At the PBEsol level, the (110) Ti5WCo4 surface (space group #123) (8.5 Å thick) shows a work function of 4.33 eV.
At the HSE12s level, the (100) Sc3SeS2 surface (space group #71) (5.5 Å thick) shows a work function of 2.75 eV.
According to TM, the (110) vanadium monosulfide surface (space group #62) (8.3 Å thick) has a work function of 4.33 eV.
According to r2SCAN+D3(BJ)-ATM, the (10-10) MoVC2 surface (space group #164) (7.4 Å thick) has a work function of 4.59 eV.